Simulation summary

When intermetallic CuAuIn [Imma] is calculated with PET-OMat-S (machine-learned potential), the shear modulus (Hill average) is 27.51 GPa, the Young's modulus (Hill average) is 74.10 GPa, the Poisson's ratio (Hill average) is 0.347, the longitudinal speed of sound in a polycrystal is 3.334 km/s, the transverse speed of sound in a polycrystal is 1.615 km/s and the elastic Debye temperature is 200.1 K. When SnGe3 [Cm] is calculated with r2SCAN, the density of states within about 0.4 eV of the Fermi level is 0.057 states/eV per atom. When Cd₃HgSeTe₃ [R3m] is calculated with r2SCAN, the electron effective mass is 0.05 electron masses. We ran evGW0@PBEsol on Al₄BrClI₂Se₄ [P1] (cell parameters taken from Al₄Te₄BrClI₂) and found that its theoretical smallest direct gap is 3.930 eV. We ran SevenNet-l3i5 (machine-learned potential) on rock-salt barium oxide [Fm3̄m] (+2.4% equibiaxial strain in (001), other strain components zero) and found that its energy relative to the unstrained cell is 11.62 meV/atom and its mean in-plane stress, positive in tension is 3.262 GPa. When Al₃As₄B₃Sb₂ [P3m1] ((0001) plane strained biaxially by +0.75%) is calculated with PBEsol, the lowest optical phonon at the zone centre (negative if imaginary) is 39.01 cm⁻¹. When B₃InP₃Sb [R3m] is calculated with r2SCAN+D4+SOC, the formation energy is 0.1 eV per atom. When TiW2 [Fd-3m] is calculated with PBEsol+DMFT, the largest lasting moment of a d shell in the paramagnet is 0.059 μB, the largest instantaneous moment of a d shell is 1.593 μB and the mass enhancement of the quasiparticles is 1.064. We ran MS2 on PbSeTe₂Zn₂ [Cm] (cell parameters taken from PbCd₂SeTe₂) and found that its theoretical smallest direct gap is 1.403 eV. When the tantalum niobium phosphide TaNbP₄ [P1] is calculated with SevenNet-0 (machine-learned potential), the volume is 16 Å³ per atom. We ran r2SCAN+rVV10 on intermetallic Nb₂CrZn [P4/mmm] and found that its volume is 15 Å³ per atom. When S₆Se₂Sn₃Zr [R3̄m] is calculated with PET-MAD-S 1.6 (machine-learned potential), the shear modulus (Hill average) is 25.43 GPa, the Young's modulus (Hill average) is 63.60 GPa, the elastic constant C11 is 79.12 GPa, the elastic constant C12 is 26.05 GPa, the elastic constant C13 is 21.42 GPa and the elastic constant C33 is 86.51 GPa. We ran r2SCAN+SOC on the gold bismuth sulfide Au₃BiS₄ [I4̄2m] and found that its formation energy is 0.1 eV per atom. When BrCl₃KNa₂Tl [Pm] is calculated with CAM-B3LYP, the volume is 29 Å³ per atom. When the calcium cobalt germanide CaCo₂Ge₂ [I4/mmm] (cell parameters taken from BaCo₂Ge₂) is calculated with HSEsol (remark: without LO-TO splitting), the highest zone-center phonon is 301 cm⁻¹. When intermetallic TaMo₈ [I4/mmm] is calculated with r2SCAN+D3(BJ)-ATM, the formation energy is -0.1 eV per atom. When MgSiPBi [I212121] is calculated with GW (G0W0 from r2SCAN), the theoretical smallest direct gap is 0.942 eV. We ran PBEsol on Tl2CdF4 [I4/mmm] and found that its volume is 19 Å³ per atom. When CaLuGaSi [Amm2] (on the lattice of CaLaGaSi) is calculated with optB86b-vdW (remark: doubtful), the mean Fermi velocity is 3.035 10⁵ m/s. When the molybdenum silicide MoSi [P2₁3] is calculated with r2SCAN, the volume is 14 Å³ per atom. We ran LDA on the gold silicide Au₇Si [Fm3̄m] and found that its theoretical band gap is 0.0 eV. When intermetallic Pt₂AuCu [P4/mmm] is calculated with EAM (force field), the elastic constant C44 is 85.30 GPa, the Poisson's ratio (Hill average) is 0.378, the longitudinal speed of sound in a polycrystal is 4.076 km/s, the transverse speed of sound in a polycrystal is 1.806 km/s and the elastic Debye temperature is 249.3 K. When GeSi [Imm2] ((001) plane strained biaxially by -0.8%) is calculated with GFN1-xTB (tight binding), the volume is 24 Å³ per atom. When yttrium niobate [Cmmm] is calculated with SevenNet-l3i5+D3(BJ) (machine-learned potential), the shear modulus (Hill average) is 66.27 GPa, the Young's modulus (Hill average) is 176.4 GPa, the Poisson's ratio (Hill average) is 0.331, the longitudinal speed of sound in a polycrystal is 7.230 km/s, the transverse speed of sound in a polycrystal is 3.635 km/s and the elastic Debye temperature is 508.9 K. We ran PET-OMat-S (machine-learned potential) on B₃InSb₄ [Cm] (remark: without LO-TO splitting) and found that its highest zone-center phonon is 545 cm⁻¹. When Mo₃S₆Te₂Ti [P3m1] ((0001) plane strained biaxially by -1.5%) is calculated with r2SCAN+D3(BJ), the lowest optical phonon at the zone centre (negative if imaginary) is 18.51 cm⁻¹. When the manganese zinc selenide MnZnSe₂ [P4̄m2] is calculated with rVV10 (remark: not the ground state), the theoretical band gap is 0.2 eV. When intermetallic Ca₂La₂Zn [Cmcm] is calculated with SevenNet-0 (machine-learned potential), the shear modulus (Hill average) is 8.43 GPa, the Young's modulus (Hill average) is 22.68 GPa, the highest zone-centre vibration of the computed cell is 131.8 cm⁻¹, the energy of mixing from Ca4Zn and La4Zn in the I4/mmm structure is 42.40 meV/atom, the Poisson's ratio (Hill average) is 0.346 and the longitudinal speed of sound in a polycrystal is 2.940 km/s. When Ti4AlGeN2 [P-6m2] is calculated with r2SCAN, the theoretical band gap is 0.0 eV. When Mg₂SSe [R3̄m] ((0001) plane strained biaxially by -2%) is calculated with PBEsol on HSE06 bands + spin-orbit coupling, the electron mobility at 300 K (mean over directions) is 151.2 cm²/(V s), the electron mobility at 300 K (in the strained plane, on average) is 146.1 cm²/(V s), the electron mobility at 300 K (normal to the strained plane) is 161.6 cm²/(V s), the hole mobility at 300 K (mean over directions) is 42.10 cm²/(V s), the hole mobility at 300 K (in the strained plane, on average) is 59.99 cm²/(V s) and the hole mobility at 300 K (normal to the strained plane) is 6.312 cm²/(V s). We ran r2SCAN on Be₅STe₄ [R3m] ((101̄0) plane strained biaxially by +2%) and found that its volume is 22 Å³ per atom. When the cesium cadmium yttrium fluoride CsCdYF₆ [P312] is calculated with DSH, the theoretical smallest direct gap is 11.43 eV.